Simulation summary

Task: estimate the ωB97M-V//r2SCAN+rVV10 result for the reaction O-H* + Ru(tmm)(CO)3 → O-Ru(CO)3(tmm·H)* (Ru(tmm)(CO)3 = tricarbonyl(trimethylenemethane)ruthenium) at a full inhibitor layer of 1,2,4-triazole (bound by triazole + OH* → C2H2N3* + H2O; 3.4 per nm²) on a-SiO2 slab with 4.1 surface OH per nm² (A = 1.45 nm² per cell) (remark: not checked against measurements; an unconfirmed saddle; one patch of a glass that a learned potential made; the slab has a lower form).
Answer: transition-state energy (relative to the separated reactants) 1.53 eV, activation barrier (from the adsorbed state) 2.17 eV and shift of the transition-state energy by the inhibitor (inhibited less uninhibited surface, each at its best site) 1.40 eV